First-principles data

With r2SCAN+SOC, we obtain for TaNbMo2 [P4/mmm] a D(E) averaged from about 0.2 eV below to about 0.2 eV above EF of 0.590 states/eV per atom and a mean Fermi velocity ⟨vF⟩ of 7.295 10⁵ m/s. With DFT (LDA), we obtain for rhombohedral intermetallic BaMgAuAg(112̄0) surface [R3m, no. 160] (4.7 Å film) a D(E) averaged from about 0.2 eV below to about 0.2 eV above EF of 0.371 states/eV per atom.